Computed values

compound	symmetry	case	functional	remark	result
monoclinic O5PV2	C2/c	-	PBE+U	-	formation energy -2.61 eV per atom
monoclinic ordered CdS0.5Se0.5	Cm	Cm configuration, 50% heteroatomic pairs	DFT (LDA)	-	volume 25.9 Å³ per atom
orthorhombic CNb2P	Pmc2_1	at 4.5 GPa	DFT (LDA)	-	density of states within about 0.2 eV of the Fermi level 0.542 states/eV per atom
MoSSe	-	atomically thin sheet, isotropic in-plane strain of +2%	HSE06@PBE	doubtful	electron affinity 3.71 eV